First-principles data

At the r²SCAN+rVV10 level, C6H5NO2S3 [P21/c] shows a distance to the next valence band of 0.00 eV. According to r²SCAN+rVV10, CsRbMoS₄ [P2₁/m, No. 11] has a distance to the next valence band of 0.00 eV. According to r2SCAN meta-GGA, RaSrO₂ [R3̄m, No. 166] has a distance to the next valence band of 0.03 eV. According to r2SCAN meta-GGA, RbZn₄P₃ [P4/mmm, No. 123] has a distance to the next valence band of 0.00 eV. At the r²SCAN+rVV10 level, KTlPdBr4 [Pmmm] shows a distance to the next valence band of 0.08 eV. According to r2SCAN meta-GGA, K-phase YSiO₂N [C2/c, No. 15] has a distance to the next valence band of 0.00 eV. According to r²SCAN+rVV10, C₉H₂₀N₂O₄ [P2₁, No. 4] has a distance to the next valence band of 0.00 eV. At the r2SCAN meta-GGA level, Sr2InVO6 [Fm-3m] shows a distance to the next valence band of 0.00 eV.